Calculated properties

Task: estimate the DFT-r2SCAN result for Mg2NiRu3Sn2 [P-4m2].
Answer: crystal density 8.82 g/cm3, formation energy with respect to competing phases 12 meV/atom, E_coh 4.36 eV per atom and density of states at the Fermi level 0.51 per eV per atom

Task: estimate the r2SCAN+rVV10 result for LiH2PO2 [C2/m].
Answer: magnetic moment 0.00 μB per atom

Q: What does DFT-r2SCAN give for B2 RhAl [Pm-3m]?
A: The shear modulus is 117 GPa and the elastic modulus is 298 GPa.

Q: What does r2SCAN+rVV10 give for La2InSe4Cl [Pmc21]?
A: The magnetic moment is 0.00 μB per atom.